DFT results

r2SCAN+rVV10 gives KTl2VSe4 (I-42m, no. 121) an elastic constant C11 of 56.4 GPa, an elastic constant C12 of 12.3 GPa, an elastic constant C13 of 11.7 GPa, an elastic constant C33 of 40.5 GPa, an elastic constant C44 of 3.6 GPa and an elastic constant C66 of 3.0 GPa.
r2SCAN+rVV10 gives AgBiSnS4 (Imma) an elastic constant C44 of 22.3 GPa, an elastic constant C55 of 27.8 GPa and an elastic constant C66 of 8.9 GPa.
r2SCAN predicts that GdNiSn (Pnma, no. 62) has an elastic constant C11 of 147 GPa, an elastic constant C12 of 45.1 GPa, an elastic constant C13 of 64.6 GPa, an elastic constant C22 of 150 GPa, an elastic constant C23 of 91.3 GPa and an elastic constant C33 of 138 GPa.
r2SCAN predicts that Ca2LaTaO6 (Pc, no. 7) has an elastic constant C44 of 75.3 GPa, an elastic constant C55 of 65.0 GPa, an elastic constant C66 of 70.1 GPa, an elastic constant C15 of 0.1 GPa, an elastic constant C25 of -16.1 GPa and an elastic constant C35 of 16.4 GPa.